Computed values

Formula  Space group  Case  Method  Crystal density [g/cm3]  Mean nearest-neighbour distance [Å]  Cell parameter a [Å]  Lattice constant b [Å]  Cell parameter along the c axis [Å]  Mean separation ⟨d⟩ between calcium and its 7 closest neighbors [Å]
Co3NiCa2Sr2  Pmm2  1/1 superlattice  PBEsol  4.428  2.552  3.985  4.385  10.54  3.079